orthorhombic Fe<sub>3</sub>Pd<sub>4</sub>Pt in Pmma
functional: r2SCAN meta-GGA
mean Bader charge on iron atoms: 0.68 e
mean Bader charge on palladium atoms: -0.36 e
mean Bader charge on platinum atoms: -0.57 e

LiBaNpSe3 in Cmcm
functional: r2SCAN+rVV10
mean Bader charge on lithium atoms: 0.87 e
mean Bader charge on barium atoms: 1.47 e
mean Bader charge on neptunium atoms: 1.77 e
mean Bader charge on selenium atoms: -1.37 e

C14H15BrN2O in P21
functional: r2SCAN+rVV10
mean Bader charge on carbon atoms: 0.16 e
mean Bader charge on hydrogen atoms: 0.09 e
mean Bader charge on oxygen atoms: -1.20 e
mean Bader charge on nitrogen atoms: -1.15 e
mean Bader charge on bromine atoms: -0.08 e

V12Zn3Si in Pmmm
functional: r2SCAN meta-GGA
mean Bader charge on vanadium atoms: 0.40 e
mean Bader charge on zinc atoms: -1.11 e
mean Bader charge on silicon atoms: -1.50 e